Calculated properties

compound, space group, case, functional, remark, result
cubic F6Fr2Si, No. 225, -, DFT-r2SCAN, -, nearest neighbours (Si–F) 1.70 Å; nearest neighbours (Fr–F) 3.26 Å
monoclinic ClGeLaO3, No. 12, -, DFT-r2SCAN, -, "electrons per atom (filled shells, La 5d) 1.1; band centre from the valence band top (filled shells, La 5d) -2.11 eV; electrons per atom (filled shells, La 4f) 0.2; band centre from the valence band top (filled shells, La 4f) -1.20 eV; electrons per atom (filled shells, Ge 4s) 0.6; band centre from the valence band top (filled shells, Ge 4s) -6.77 eV"
orthorhombic PS10Ti2, No. 18, -, DFT-HSE06, -, calculated least direct gap 1.78 eV; calculated band gap with spin-orbit coupling 1.72 eV
triclinic NaO6Si2Tb, No. 2, -, DFT-HSE06, 4f levels left out, calculated least direct gap 6.05 eV
monoclinic LaNb7O12, No. 14, -, r2SCAN + spin-orbit coupling, -, valence spin splitting 0.00 meV; valence spin splitting coefficient α 0.00 eV Å; conduction spin splitting 0.00 meV; conduction spin splitting coefficient α 0.00 eV Å
tetragonal BiKMg, No. 129, -, r2SCAN+rVV10, -, electron effective mass 0.11 electron masses
rhombohedral PdS6Zr3, No. 148, -, DFT-HSE06, -, calculated band gap 0.0 eV
orthorhombic Ni5Sc6Sn, No. 65, 119Sn Mössbauer spectrum, DFT-r2SCAN, -, isomer shift against CaSnO3 or SnO2 (Sn) 1.81 mm/s; quadrupole splitting (Sn) -0.14 mm/s; field gradient Vzz (Sn) 1.67 ×10²¹ V/m²; field gradient's asymmetry (Sn) 0.34